Computed values

HfLaSbO6 (space group #163) (evaluated at temperature T = 600 K) was studied in r²SCAN, where its phonon frequency at which cumulative κ_lat reaches 50% of the total equals 56 cm⁻¹ and its phonon frequency at which cumulative κ_lat reaches 90% of the total equals 171 cm⁻¹.

Within r²SCAN+rVV10, Ga3InAs4 (space group #215) (evaluated at temperature T = 300 K) is found to have a phonon frequency at which cumulative κ_lat reaches 50% of the total of 47 cm⁻¹ and a phonon frequency at which cumulative κ_lat reaches 90% of the total of 118 cm⁻¹.